- MgHg3O4 (space group Pm): SevenNet-l3i5 (machine-learned potential) lowest zone-center optical phonon frequency (negative if imaginary) 23.97 cm^-1
- V$_{4}$CN$_{3}$ (space group P3m1), -2.25% uniaxial strain along [11-20]: LAK calculated energy band gap 0.0 eV
- 4H-carborundum (space group P6$_{3}$mc), -2.4% biaxial strain in the (0001) plane: GW (G₀W₀@PBE) calculated energy band gap 2.9 eV [lab value: unstrained SiC (4H, P63mc): band gap = 3.2 eV (298 K)]
- Mn$_{2}$PdZn (space group P4/mmm), +1% biaxial strain in the (001) plane: GGA-PBE volume per atom 15 Å3/atom
- antifluorite dimagnesium stannide, +1.5% shear strain between [001] and [110]: GGA-PBE lowest zone-center optical phonon frequency (negative if imaginary) 179.9 cm^-1
- Sc4Ga3BN8 (space group Pm): GGA-PBE (remark: doubtful) harmonic mean of the directional hole effective masses 2.718 m_0
- HfMoSe2Te2, 2D sheet: GGA-PBE DOS within ~0.2 eV of E$_{F}$ 0.580 states/eV per atom
- HfSnS$_{4}$ (space group Cmmm), -1% biaxial strain in the (001) plane: DFT-LDA (remark: doubtful) DOS within ~0.2 eV of E$_{F}$ 0.130 states/eV per atom
- Cs$_{2}$SnGeI$_{6}$ (space group P4/m), -3% uniaxial strain along [100]: GGA-PBEsol c-axis length 6.130 Å, ρ$_{calc}$ 4.771 g/cm3, avg. NN distance r$_{NN}$ 3.154 Å, d$_{min}$(Ge–first shell) 2.914 Å, largest Ge–ligand distance in the first coordination shell 3.065 Å, average lateral strain 0.989 %
- SrLiFeO$_{3}$ (space group P2/m): GGA-PBEsol ρ$_{calc}$ 4.309 g/cm3, avg. NN distance r$_{NN}$ 1.941 Å, a 5.946 Å, b-axis lattice constant 3.427 Å, c-axis length 7.918 Å, conventional unit cell angle β 108.6 °
- hcp Pd (space group P63/mmc): GFN1-xTB (tight binding) elastic stiffness constant C$_{11}$ 162.3 GPa, elastic stiffness constant C$_{12}$ 163.4 GPa, elastic stiffness constant C$_{13}$ 125.7 GPa, elastic stiffness constant C$_{33}$ 196.7 GPa, elastic stiffness constant C$_{44}$ 19.66 GPa
- niobium diarsenide (space group I4/mmm), on the lattice of NbSi2: SevenNet-l3i5 (machine-learned potential) lowest zone-center optical phonon frequency (negative if imaginary) 174.1 cm^-1